Simulation summary

With rev-vdW-DF2, we obtain for cyclo[CH(SiI)CHCHCHCH] adsorbed on Si-terminated hexagonal MoSi2(10-11) a Bader charge on the adsorbate (net) of -1.29 e, a work function shift on adsorption at 1 adsorbate per 1.07 nm² of -0.52 eV and a largest harmonic frequency of the adsorbed species of 3111 cm⁻¹.
Calculations on cyclo[C(CC)CCCHCHCH] adsorbed on Ru(10-15) with rev-vdW-DF2 yield a Bader charge on the adsorbate (net) of -1.49 e, a work function shift on adsorption at 1 adsorbate per 1.35 nm² of -0.35 eV and a largest harmonic frequency of the adsorbed species of 3083 cm⁻¹.
With rev-vdW-DF2, we obtain for Mo((CH3)3CN)2(N(CH3)2)2 adsorbed on Mo(110) precovered with 4.6 H per nm² (1.75 nm² of surface per periodic cell) a Bader charge on the adsorbate (net) of -1.53 e, a ΔΦ (after minus before adsorption) of -1.27 eV and a largest harmonic frequency of the adsorbed species of 3068 cm⁻¹.
With r²SCAN+rVV10, we obtain for MeNH2 adsorbed on bare cubic TaN(100), distorted (adsorbed without dissociation, 0.65/nm²) (remark: the thin slab distorts; the surface is metastable, as it has a lower form) a Bader charge on the adsorbate (net, positive for electron loss) of 0.05 e and a change in surface work function due to the adsorbate of -0.48 eV.
With r²SCAN+rVV10, we obtain for HNMe2 adsorbed on bare Si0.5Ge0.5(100), with buckled dimers (p(2×2)) (adsorbed without dissociation, 0.82/nm²) (remark: one random arrangement of the alloy) a Bader charge on the adsorbate (net, positive for electron loss) of -0.03 e and a vacuum level shift ΔE_vac due to adsorption of -0.93 eV.
With r²SCAN+rVV10, we obtain for PhSH adsorbed on Si(100)-(2×1), with one OH and one H on each dimer, and every OH on the same side of the row (adsorbed without dissociation, 0.85/nm²) a Bader charge on the adsorbate (net, positive for electron loss) of 0.05 e and a vacuum level shift ΔE_vac due to adsorption of -0.04 eV.
With r²SCAN+rVV10, we obtain for HI adsorbate on the (101) surface of α-cristobalite SiO2 bearing 2.4 Me3SiO– and 2.4 OH groups per nm² (adsorbed without dissociation, 0.61/nm²) (remark: one of several forms of this termination) a Bader charge on the adsorbate (net, positive for electron loss) of 0.03 e and a vacuum level shift ΔE_vac due to adsorption of 0.09 eV.
With r²SCAN+rVV10, we obtain for GaMe3 adsorbed on hydroxylated monoclinic HfO2(-111), with 2.3 terminal OH and 2.3 bridging OH per nm² (coverage 0.76 per nm², intact) a Bader charge on the adsorbate (net, positive for electron loss) of -0.04 e and a vacuum level shift ΔE_vac due to adsorption of 0.19 eV.
With r²SCAN+rVV10, we obtain for Si(OEt)4 adsorbed on bare Ge(100), with buckled dimers (p(2×2)) (adsorbed without dissociation, 0.78/nm²) a Bader charge on the adsorbate (net, positive for electron loss) of -0.04 e and a vacuum level shift ΔE_vac due to adsorption of -0.81 eV.
Calculations on MoO2Cl2 adsorbate on the Ti-terminated face of bare TiN(111) (adsorbed without dissociation, 1.08/nm²) with r²SCAN+rVV10 (remark: partly dissociated, with a bond stretched by over 18%; the slab's magnetism is unchecked; the slab's magnetism is probably much exaggerated; at best metastable, as a reacted form is lower in r2SCAN+rVV10) yield a Bader charge on the adsorbate (net, positive for electron loss) of -3.12 e, a change in surface work function due to the adsorbate of 0.23 eV and an adsorbate magnetic moment, Hirshfeld spin analysis, magnitude of 0.80 Bohr magnetons.
Calculations on CNH2 on the (111) surface of iridium with rev-vdW-DF2 yield a Bader charge on the adsorbate (net) of -0.11 e, a work function shift on adsorption at 1 adsorbate per 1.03 nm² of -0.86 eV and a largest harmonic frequency of the adsorbed species of 3533 cm⁻¹.
With rev-vdW-DF2, we obtain for N(CH3)2 adsorbed on Mo/N-terminated β-Mo2N(001) a Bader charge on the adsorbate (net) of -0.51 e, a work function shift on adsorption at 1 adsorbate per 1.08 nm² of -0.32 eV and a largest harmonic frequency of the adsorbed species of 3025 cm⁻¹.
Calculations on atomic H adsorbed on fluorinated α-Al2O3(0001), with 15.3 bridging F per nm² (0.73 adsorbates per nm²) with r²SCAN+rVV10 yield a Bader charge on the adsorbate (net, positive for electron loss) of 0.01 e, a vacuum level shift ΔE_vac due to adsorption of 0.01 eV and an adsorbate magnetic moment, Hirshfeld spin analysis, magnitude of 0.94 Bohr magnetons.
With r²SCAN+rVV10, we obtain for GaMe3 adsorbed on Co(0001), with a full layer of H in fcc hollows (adsorbed without dissociation, 1.19/nm²) a Bader charge on the adsorbate (net, positive for electron loss) of -0.03 e, a change in surface work function due to the adsorbate of 0.05 eV and an adsorbate magnetic moment, Hirshfeld spin analysis, magnitude of 0.00 Bohr magnetons.